Computed values

According to SevenNet-0 (machine-learned potential), orthorhombic Ag2F5Li3 (space group Immm) (remark: doubtful: it relaxed to a cell whose proportions differ from the given one's by over 8%) has an enthalpy of formation of -2.0 eV/atom.